| Crystal | Symmetry | Method | Hyperbolic bandwidth [eV] | Mean ε2 over 800–2500 nm (interband only, no Drude term) |
|---|---|---|---|---|
| Al₂Ga₃Zn | No. 2 | DFT (r2SCAN) | 0.00 | 79 |
| GaMg₃Sr₂ | No. 166 | DFT (r2SCAN) | 0.00 | 38 |
| Ag₂RhMg₂ | No. 65 | DFT (r2SCAN) | 0.00 | 33 |
| Sn₄Pt₃PdCa₂ | No. 115 | DFT (r2SCAN) | 0.00 | 39 |
| VWMo | Amm2 | DFT (r2SCAN) | 0.00 | 44 |
| Ga₃CuY₃ | No. 12 | DFT (r2SCAN) | 0.00 | 35 |
| Zn₂Ir₂RhMgY₃ | No. 38 | DFT (r2SCAN) | 0.00 | 39 |
| Al₂Ag₇Sr₃ | No. 166 | DFT (r2SCAN) | 0.00 | 57 |
| InRh₈Y₃ | No. 160 | DFT (r2SCAN) | 0.00 | 58 |
| Au₆CuPd₅ | No. 71 | DFT (r2SCAN) | 0.00 | 26 |
| Zn₆Au₆Sr | No. 71 | DFT (r2SCAN) | 0.00 | 62 |
| Ca3Pd8Ga | R3m | DFT (r2SCAN) | 0.00 | 45 |
| BaNi2Si | Pmmn | DFT (r2SCAN) | 0.13 | 21 |
| Ga₇AuCa₂ | No. 99 | DFT (r2SCAN) | 0.00 | 25 |
| Sn₄CuPt₂ | No. 166 | DFT (r2SCAN) | 0.00 | 44 |
| SnCu₈Mg₃ | No. 160 | DFT (r2SCAN) | 0.00 | 48 |
| Sc2Hf2Zr5 | C2/m | DFT (r2SCAN) | 0.00 | 42 |
| Zn₃Ag₂Ba₃ | No. 63 | DFT (r2SCAN) | 0.00 | 42 |
| Sr4AgIn3 | P4/mmm | DFT (r2SCAN) | 0.00 | 23 |
| Al₂PdHf | No. 123 | DFT (r2SCAN) | 0.00 | 31 |
| Ga₂AuAgCa | No. 44 | DFT (r2SCAN) | 0.00 | 26 |
| Ca5Mg6 | C2/m | DFT (r2SCAN) | 0.00 | 36 |
| YAl5 | P6322 | DFT (r2SCAN) | 0.00 | 84 |
| Y2Ni2Ge | C2/c | DFT (r2SCAN) | 0.00 | 38 |
| InRh₅Mg₆ | No. 71 | DFT (r2SCAN) | 0.00 | 39 |
| Hf2Ir3Al | P63/mmc | DFT (r2SCAN) | 0.00 | 38 |
| MgTi5N6 | C2/m | DFT (r2SCAN) | 0.00 | 27 |
| NiMg₂CaSr | No. 123 | DFT (r2SCAN) | 0.00 | 20 |
| Ga₈Zn | No. 139 | DFT (r2SCAN) | 0.00 | 37 |
| ZnAgPtLa₂ | No. 11 | DFT (r2SCAN) | 0.00 | 44 |
| Cu₂Eu | No. 74 | DFT (r2SCAN) | 0.00 | 39 |
| Ga₃Cu₄MgCa₂ | No. 115 | DFT (r2SCAN) | 0.00 | 35 |